DFT results

| Crystal | Symmetry | System | Method | Result |
|---|---|---|---|---|
| YSeH | P-6m2, No. 187 | ε = +2.4% along [11-20], all other strain components zero | DFT-LDA | lowest Γ-point phonon frequency excluding acoustic modes (imaginary reported as negative) 187.7 1/cm |
| ordered GeS₀.₅Se₀.₅ | - | isolated sheet, under an in-plane biaxial strain of +2% | WC | lowest Γ-point phonon frequency excluding acoustic modes (imaginary reported as negative) 70.77 1/cm |
| BiGa₂AlP₄ | Pm, No. 6 | - | PET-OMat-S (machine-learned potential) | lowest Γ-point phonon frequency excluding acoustic modes (imaginary reported as negative) 48.64 1/cm |
| TiS₂ | - | isolated sheet | GGA-PBEsol | lowest Γ-point phonon frequency excluding acoustic modes (imaginary reported as negative) 176.7 1/cm |
| antifluorite Na₂O | - | [111] axis strained uniaxially by +2.4% | DFT-LDA | lowest Γ-point phonon frequency excluding acoustic modes (imaginary reported as negative) 247.2 1/cm; relative permittivity ε_r (electronic contribution, averaged over directions) 3.149; directionally averaged long-wavelength refractive index 1.775 |
| TiWAl₄ | Amm2, No. 38 | - | PET-OMAD-S (machine-learned potential) | lowest Γ-point phonon frequency excluding acoustic modes (imaginary reported as negative) 149.9 1/cm |
| NbP | I41md | at 2 GPa | PET-OMAD-S+D3(BJ) (machine-learned potential) | lowest Γ-point phonon frequency excluding acoustic modes (imaginary reported as negative) 181.8 1/cm |
| Nb₂CIn MAX phase | P6₃/mmc, No. 194 | - | SevenNet-0 (machine-learned potential) | lowest Γ-point phonon frequency excluding acoustic modes (imaginary reported as negative) 39.88 1/cm |